r2SCAN predicts that Y2Pt5Bi (space group P-3m1) has an atomic volume of 20.4 Å³/atom.
r2SCAN predicts that Si2Tc (space group I4/mmm) has an atomic volume of 12.9 Å³/atom.
r2SCAN predicts that Sc6Ru8Ir8Si7 (space group Fm-3m) has an atomic volume of 15.0 Å³/atom.
r2SCAN+rVV10 gives O5SiSn3 (space group P-6) an atomic volume of 16.6 Å³/atom.